r2SCAN on HSE06 geometries run on monoclinic hafnium oxide, Cu–Sc defect pair (Cuᵢ–Sc(Hf)), charge -1, spin 1/2, about C1 symmetry, nucleus: Sc with 7 O at 2.11 to 2.31 Å and 1 Cu at 2.58 Å, part of the defect, 2.58 Å from the atom with the most spin (remark: transition-metal guests' couplings missed their lab check; this charge is never the stable one) finished: isotropic ⁴⁵Sc hyperfine coupling a = -2.41 MHz, axial ⁴⁵Sc hyperfine coupling b (A∥ = a + 2b) = 0.52 MHz